Calculated properties

[r2SCAN+U] Ba2MnFeO6 (R-3m): V/N = 13.0 Å³ per atom
[r2SCAN+U] Cs₂FeO₃ (No. 63): V/N = 22.4 Å³ per atom
[r²SCAN] BaSnN2 (P212121), no spin: V/N = 18.4 Å³ per atom
[r²SCAN] YSn₃ (No. 38): V/N = 27.0 Å³ per atom